* one Pt atom filling a monovacancy 1.8 Å beneath the Ir(100) surface: BEEF-vdW on rescaled rev-vdW-DF2 geometries (remark: the same calculation in rev-vdW-DF2 missed its lab check on pure metals; the real surface reconstructs, unlike this one) reaction energy ΔE for host + Pt(s) → Pt-substituted host + Ir(s) 0.36 eV, segregation energy relative to the equivalent site 3.8 Å below the surface (negative if this site is favored) 0.16 eV
* amorphous In-Ga-Zn-O (In:Ga:Zn = 2:1:1), O atom (bonded to 3 In; 2.95 Å from the defect) at an O vacancy (charge +2; the missing O was bonded to 1 In, 1 Ga and 1 Zn; nearest metals Ga at 2.1 Å, Zn at 2.1 Å, In at 2.3 Å, In at 3.7 Å and In at 3.8 Å): DFT-r2SCAN (remark: such values missed their lab check; a learned potential made the glass) C_Q (e²qQ/h) of ¹⁷O 5.33 MHz, quadrupole asymmetry parameter η 0.30
* gaseous Ge(dmamp)2, name: bis(1-dimethylamino-2-methyl-2-propoxo)germanium: ωB97M-V//ωB97X-D3(BJ) rms radius of the orbital vacated by ionization without geometry relaxation 2.2 Å
* zinc-blende BP [F-43m], Cr on B's site, neutral, 3 unpaired electrons, 1e20 defects/cm³: r2SCAN + T-matrix and Boltzmann transport (remark: this method missed its lab check; leaves out scattering by the defect's spin or reorientation; rough, as its electronic state depends on the k-points) average phonon-defect relaxation rate 1/τ at 1.5 THz, force-constant change only 4.4 ns⁻¹, average phonon-defect relaxation rate 1/τ at 2 THz, force-constant change only 27 ns⁻¹, average phonon-defect relaxation rate 1/τ at 3 THz, force-constant change only 940 ns⁻¹, average phonon-defect relaxation rate 1/τ at 4 THz, force-constant change only 110 ns⁻¹, average phonon-defect relaxation rate 1/τ at 6 THz, force-constant change only 160 ns⁻¹, average phonon-defect relaxation rate 1/τ at 8 THz, force-constant change only 170 ns⁻¹